DFT results

crystal & symmetry & method & remark & result \\
\hline
K$_{2}$OsO$_{2}$Br$_{4}$ & I4/mmm, no. 139 & DFT (LDA) & - & highest zone-center phonon frequency of the computed cell 943.4 cm⁻¹ \\
Lu$_{2}$IClBr$_{4}$ & P1, no. 1 & rev-vdW-DF2 & doubtful & direction-averaged hole mass m$_{h}$ (harmonic mean) 1.643 m0 \\
intermetallic La$_{2}$RhPd & Amm2, no. 38 & DFT-PBEsol & - & lowest optical phonon frequency at Γ (imaginary shown as negative) 66.20 cm⁻¹; total EPC strength λ 0.507; mean free path of electrons at 300 K 5.134 nm \\
indium aluminum selenide (In$_{3}$AlSe$_{6}$) & R3, no. 146 & DFT (LDA) & - & density of states N(E) averaged over approximately E$_{F}$ ± 0.2 eV 0.126 states/eV per atom \\
IrNiGe & P4/nmm & DFT-r2SCAN & - & cell volume per atom 13.2 Å3/atom \\
francium bismuth chloride (FrBiCl$_{6}$) & R$\bar{3}$, no. 148 & DFT-PBEsol & - & calculated bandgap energy 0.92 eV \\
Ga$_{2}$FeAsS$_{3}$ & Cm, no. 8 & DFT-r2SCAN & not the ground state & ΔE$_{f}$ -0.52 eV per atom \\
Mo2Ru4CuAl & R-3m & DFT-PBEsol & - & calculated bandgap energy 0.00 eV \\